## otherwise clean GaN(10-10) surface, reaction CH3* + H* → CH4(g) (recombinative desorption) at two bonded surface atoms (In-CH3 and N-H), 1.32 nm² cell
r2SCAN+rVV10 results
Bader net atomic charge on the reacting In atom, transition state: 1.61 e
Bader net atomic charge on the reacting N atom, transition state: -1.59 e
Bader net atomic charge on the reacting H atom, transition state: 0.35 e
Bader net atomic charge on the reacting C atom, transition state: -0.42 e

## otherwise clean InP(111)A 2×2 surface, reaction C2H5* + H* → C2H6(g) (recombinative desorption) at two bonded surface atoms (In-C2H5 and P-H), 1.80 nm² cell
r2SCAN+rVV10 results
Bader net atomic charge on the reacting In atom, transition state: 0.98 e
Bader net atomic charge on the reacting P atom, transition state: -0.70 e
Bader net atomic charge on the reacting H atom, transition state: 0.05 e
Bader net atomic charge on the reacting C atom, transition state: -0.32 e